When Bi at the Ga position in beta-gallia (space group C2/m, #12) (Ga site surrounded by 6 O atoms averaging 2.00 Å away, m<sub>tot</sub>(q = +2) = 0 μB, m<sub>tot</sub>(q = +1) = 1 μB) is calculated with DFT-HSE06 (remark: the host also self-traps holes; such barriers missed their lab check, and real ones can be far lower), the classical capture barrier from the configuration-coordinate curves (hole capture at charge +1) is 0.17 eV and the Marcus capture barrier (hole capture at charge +1) is 0.14 eV.